gaseous Cr(iPr-fmd)3, iPr-fmd: N,N'-diisopropylformamidinato
functional: PBE0-D3(BJ)
dipole moment: 0.72 D
HOMO energy: -5.35 eV
theoretical HOMO-LUMO gap: 5.12 eV
zero-point energy: 1710.3 kJ/mol
standard entropy at 298 K: 886 J/(mol K)
harmonic wavenumber of the strongest infrared band: 1652 cm-1

gaseous Mo(NMe2)2, name: bis(dimethylamido)molybdenum
functional: ωB97M-V without VV10//ωB97X-D3(BJ)
dipole moment: 0.72 D

an isolated pair of neutral Tc and Pt atoms, lowest electronic state found, positive if the Pt end is positive
functional: scalar-relativistic r2SCAN
dipole moment (0.4 Å apart): -5.59 D
dipole moment (0.45 Å apart): -0.02 D
dipole moment (0.5 Å apart): -2.52 D
dipole moment (0.6 Å apart): -4.04 D
dipole moment (0.7 Å apart): -2.10 D
dipole moment (0.8 Å apart): -1.58 D

gaseous Nb((CH3)3CNH)(N(CH3)2)3Cl
functional: ωB97X-D3(BJ)
dipole moment: 4.53 D